Simulation summary

Within DFT (r2SCAN), TiNbCu$_{2}$ (Pmm2) is found to have a theoretical VBM–CBM gap of 0.00 eV.
PtNi$_{4}$Si$_{5}$ (P4/mmm) was studied in DFT-PBEsol, where its V/N equals 11.7 Å^3/atom.
Within DFT-PBE, Tb2NiSi2 (C2/m) is found to have an enthalpy of formation of -0.81 eV atom⁻¹.
Within PET-OMat-S (machine-learned potential), CoAl$_{3}$ (P4/mmm) is found to have an enthalpy of formation of -0.27 eV atom⁻¹. When CoAl3 (phase not stated) is measured, the formation enthalpy is -36.4 kcal/mol (298 K).
Within PBE+D3(BJ), NbWS$_{2}$Se$_{2}$ (P-6m2) (under 0.5 GPa pressure) is found to have a dilatation ΔV/V of -0.956 %.
SnGe$_{2}$Sb$_{2}$Te$_{6}$ (R3m) was studied in rev-vdW-DF2 (remark: doubtful: the average over energy may be far from the value at the Fermi level itself, and can even change the other way), where its density of states N(E) averaged over approximately E$_{F}$ ± 0.4 eV equals 0.247 states/eV per atom.
Within DFT-PBEsol, Co$_{5}$Ag$_{2}$Cu (P3m1) is found to have a net magnetic moment μ of 1.01 μB per atom.
Within PET-OMAD-S (machine-learned potential), a sheet of Pb2NBr is found to have an average two-dimensional elastic modulus E$_{2D}$ of 37.70 N/m.
GeSi2N4 (P21/m) (at 10 GPa) was studied in DFT-PBEsol, where its V/N equals 10.6 Å^3/atom.
Within DFT-PBEsol, Cd2Sn2STe3 (Pmmm) is found to have a V/N of 26.9 Å^3/atom.
ordered MgSe$_{0.5}$S$_{0.5}$ (P4/mmm) was studied in DFT-PBEsol, where its enthalpy of formation equals -1.36 eV atom⁻¹.
Within DFT-PBE, ZnGeN$_{2}$ (Pna2$_{1}$) (constrained to the ZnSiN$_{2}$ lattice) is found to have an ε(0) of 9.4.
Within DFT-PBE, cubic antiperovskite Ni$_{3}$ZnN is found to have a V/N of 10.7 Å^3/atom.
SbFeNi2O6 (R3) (-1% biaxial strain in the (0001) plane) was studied in PET-OMat-S (machine-learned potential), where its V/N equals 10.8 Å^3/atom.
ordered Ta$_{0.5}$Nb$_{0.5}$P$_{4}$ (P4/mmm) was studied in PET-OMat-S (machine-learned potential), where its enthalpy of formation equals -0.21 eV atom⁻¹.
Ti2ZrSnO8 (I-4) (-2.4% uniaxial strain along [001]) was studied in DFT-PBEsol, where its average Poisson strain equals 0.506 %.